Within GGA-PBEsol, rock salt-type AlN:Ca,Sn (25% Ca, 25% Sn, relative to all cations) (fully relaxed, single Al$_{24}$Ca$_{12}$Sn$_{12}$N$_{48}$ SQS) (remark: not checked against measurements) is found to have an a-axis length of 4.437 angstrom.

Rh incorporated on the Al sublattice in α-aluminium oxide (charge +1, spin 1/2, about C1 symmetry, nucleus: O with 3 Al at 1.86 to 2.00 Å and 1 Rh at 1.95 Å, 1.95 Å from the atom with the most spin) was studied in HSE, where its isotropic ¹⁷O HFCC equals -5.71 MHz, its electron–nuclear dipolar coupling constant T for ¹⁷O (A∥ = A$_{iso}$ + 2T) equals -9.17 MHz, its ¹⁷O quadrupolar coupling constant C$_Q$ equals -5.01 MHz, its EFG asymmetry parameter η equals 0.49, its atomic spin population (Voronoi partitioning) equals 0.044 electrons and its s-projected spin magnetization within the atom's PAW sphere equals 0.001 electrons.

A pair made of Ga incorporated on the Si sublattice and S incorporated on the O sublattice in quartz (silicon(IV) oxide) (P3$_2$21) (charge +2, spin 1/2, about C1 symmetry, nucleus: O with 1 S at 1.58 Å and 1 Si at 1.74 Å, 1.58 Å from the atom with the most spin) was studied in r2SCAN on HSE06 geometries (remark: in a test radical the isotropic part was over 25% off the all-electron value), where its isotropic ¹⁷O HFCC equals -30.2 MHz and its electron–nuclear dipolar coupling constant T for ¹⁷O (A∥ = A$_{iso}$ + 2T) equals -30.8 MHz.

dissociation of adsorbed SiH$_4$ into SiH$_3$* and H* on the Ni/Si-terminated (111) surface of NiSi at an EtCp precoverage of 1.9 nm⁻² (slab cell with a surface area of 1.54 nm²) was studied in optB88-vdW//rev-vdW-DF2 (remark: not checked against measurements; an adsorbed state may be short-lived), where its reaction energy with each species adsorbed separately equals -1.15 eV.